DFT results

hexagonal BiAgBa (space group P-6m2), neutral interstitial krypton, 24-atom host supercell, chemical potentials taken from the elemental phases by DFT-PBEsol => defect formation energy 2.24 eV
rhombohedral Al3Ni2CoRu2 (space group R3m), neutral missing ruthenium atom (8-fold site), 32-atom host supercell, chemical potentials taken from the elemental phases by DFT-r2SCAN => defect formation energy 1.05 eV
rhombohedral Zn6MgSe7 (space group R3m), neutral missing zinc atom (site 3 of 6), 42-atom host supercell, chemical potentials taken from the elemental phases by PET-OMat-S+D3(BJ) (machine-learned potential) => defect formation energy 3.01 eV
tetragonal CuNiCo (space group P4mm), neutral antisite cobalt on the nickel sublattice (next to 4 Cu and 8 Ni), 54-atom host supercell, chemical potentials taken from the elemental phases by DFT-r2SCAN => defect formation energy 0.04 eV
orthorhombic Cu2LiCsBr4 (space group I222), neutral cesium interstitial, 32-atom host supercell, chemical potentials taken from the elemental phases by BLYP (remark: doubtful: it includes the strain energy of another functional's geometry) => defect formation energy 0.50 eV
rhombohedral Ru3WGe4 (space group R3), neutral antisite ruthenium on the tungsten sublattice, 32-atom host supercell, chemical potentials taken from the elemental phases by DFT-PBEsol => defect formation energy -0.87 eV
Ti4NbCN4 (space group I4/mmm), neutral Ti-on-Nb antisite, 50-atom cell, from the pure elements by DFT-r2SCAN => defect formation energy -1.29 eV
In2Ga3As5 (space group Cm), neutral Ga interstitial, 30-atom cell, from the pure elements by DFT-HSE06 (remark: doubtful: it includes the strain energy of another functional's geometry) => defect formation energy 3.11 eV
monoclinic Sn2Si5C (space group Pm), neutral antisite silicon on the carbon sublattice, 32-atom host supercell, chemical potentials taken from the elemental phases by optB88-vdW (remark: doubtful: it includes the strain energy of another functional's geometry) => defect formation energy -2.51 eV
monoclinic W3TaS5Se3 (space group Cm), neutral antisite selenium on the tungsten sublattice (site 2 of 3), 24-atom host supercell, chemical potentials taken from the elemental phases by MS-PBEl (remark: doubtful: it includes the strain energy of another functional's geometry) => defect formation energy 4.65 eV
hexagonal Y3O (space group P6322), neutral yttrium interstitial, 24-atom cell, Y-rich growth conditions by DFT-PBEsol => defect formation energy 2.56 eV
Mo9Pt2Ag (space group P2/m), neutral Ag-on-Pt antisite, 24-atom cell, from the pure elements by DFT-PBEsol => defect formation energy 1.99 eV
monoclinic MoCu2O5 (space group C2/m), neutral missing oxygen atom (4-fold site), 32-atom host supercell, chemical potentials taken from the elemental phases by DFT-r2SCAN => defect formation energy 2.24 eV
monoclinic AlGa3As2Sb2 (space group C2), neutral antisite gallium on the aluminum sublattice, 32-atom host supercell, chemical potentials taken from the elemental phases by mBEEF (remark: doubtful: it includes the strain energy of another functional's geometry) => defect formation energy 0.33 eV
MnPdP (space group P31m), neutral P vacancy (3-fold site), 27-atom cell, from the pure elements by DFT-PBEsol => defect formation energy 2.50 eV
LaScGa6 (space group P4/mmm), neutral Sc vacancy, 32-atom cell, from the pure elements by DFT-HSE06 (remark: doubtful: it includes the strain energy of another functional's geometry) => defect formation energy 2.58 eV